formula & symmetry & functional & result \\
\hline
Sr2Pd3ZnSn4 & P-4m2 & DFT-r2SCAN & optical dielectric constant (real part, 633 nm) -7.3; ε$_{2}$ at 633 nm 12 \\
CoAsO2Cl & P21/m & r2SCAN+U & ⟨μ$_{spin}$(Co)⟩ including induced moments 3 μ_B \\